1. tetragonal GaNi8 (space group I4/mmm): r2SCAN meta-GGA volume per atom 10.8 Å³/atom
2. orthorhombic BeN2Ti4 (space group Cmcm): r2SCAN meta-GGA volume per atom 11.6 Å³/atom